## ordered Mg0.75Zn0.25O (R-3m)
HSE06 results
remark: doubtful: it includes the strain energy of another functional's geometry
ΔH_f: -2.50 eV per atom

## ordered Al0.5Ga0.5SF (Pm)
r2SCAN+rVV10 results
cell volume per atom: 19.0 Å³ per atom

## Ta2MoCB2 (Pm)
PBEsol results
electronic density of states near the Fermi level (within about 0.2 eV): 0.364 states/eV per atom
G_H: 161.7 GPa
modulus of elasticity (Hill average): 407.2 GPa
Drude ħω_p (rms average over x, y and z): 3.171 eV
direction-averaged ρλ: 19.29 10⁻¹⁶ Ω m²
Poisson's ratio from the Hill-averaged bulk and shear moduli: 0.259

## Cs2HfCl6 (Fm-3m)
PBEsol results
wavenumber of the lowest-lying optical phonon at the Brillouin zone centre (negative if imaginary): 46.76 cm-1

## Ir3WO8 (Immm)
MACE-MPA-0 (machine-learned potential) results
bulk modulus B_0: 257 GPa

## Pt2Ni2CuRu3 (Fmmm)
HSE06 results
electronic density of states near the Fermi level (within about 0.2 eV): 0.755 states/eV per atom

## Ba2SeH2 (I4/mmm), +1% biaxial strain in the (100) plane, other dimensions held
PBEsol results
theoretical direct gap E_g,dir: 1.995 eV

## TaMo5 (P2/m), +1% [100] uniaxial strain
r²SCAN results
lattice parameter a: 4.527 Å
lattice parameter b: 4.469 Å
c-axis length: 5.265 Å
ρ: 11.41 g/cc
mean nearest-neighbour distance: 2.729 Å
shortest bond length from Ta to its first coordination sphere: 2.748 Å

## MoSi2-type Au2Al
PBEsol+SOC results
electronic density of states near the Fermi level (within about 0.2 eV): 0.243 states/eV per atom
mean Fermi velocity ⟨v_F⟩: 11.03 10⁵ m/s

## ordered Sc0.25Ga0.25Al0.5N (Cm)
PET-OMAD-S (machine-learned potential) results
ΔH_f: -1.27 eV per atom

## Sr2TiNbO6 (I4/m)
r²SCAN results
lattice parameter a: 5.604 Å
c-axis length: 7.970 Å
ρ: 5.467 g/cc
mean nearest-neighbour distance: 2.121 Å
shortest bond length from Nb to its first coordination sphere: 2.002 Å
first-shell Nb bond distance (max.): 2.004 Å

## ScLaZnIn (F-43m)
r²SCAN results
cell volume per atom: 25.0 Å³ per atom

## Ti2N2O (I4/mmm), on the lattice of Hf2N2O
M06-2X results
theoretical direct gap E_g,dir: 4.958 eV

## AgCu2InS4 (I-42m)
PET-OMat-S (machine-learned potential) results
bulk modulus B_0: 68 GPa

## AsFCl2 (Cm), at p = 6 GPa
HSE06+D3(BJ) results
cell volume per atom: 19.5 Å³ per atom

## Mg4RhAg (P4/mmm)
MS-B86bl results
ΔH_f: -0.30 eV per atom

## L21 LuCu2In
r²SCAN results
ΔH_f: -0.35 eV per atom

## Zr4C2SbTe (P-6m2)
HSE06 results
electronic density of states near the Fermi level (within about 0.2 eV): 0.316 states/eV per atom

## LuY2N3 (Imm2)
r²SCAN results
ΔH_f: -1.72 eV per atom

## SnPbGe2 (P-4m2)
PET-OMAD-S (machine-learned potential) results
second-order elastic constant C44: 22.16 GPa
Poisson's ratio from the Hill-averaged bulk and shear moduli: 0.325
isotropic aggregate V_P: 3.200 km s⁻¹
aggregate shear-wave velocity V_S: 1.628 km s⁻¹
Debye characteristic temperature from elastic data: 174.7 K

## BaSr7Pb16 (Pm)
PET-OMat-S (machine-learned potential) results
wavenumber of the lowest-lying optical phonon at the Brillouin zone centre (negative if imaginary): 17.05 cm-1

## CaZnAl (C2/m)
GAM results
electronic density of states near the Fermi level (within about 0.2 eV): 0.474 states/eV per atom

## Mo2GeN (P6_3/mmc)
r²SCAN results
ΔH_f: -0.05 eV per atom

## Na2NiZnO4 (P2/m), +2.4% axial strain along [100] at fixed cross-section
PET-MAD-S 1.6 (machine-learned potential) results
remark: without LO-TO splitting
top zone-centre optical mode: 564 cm-1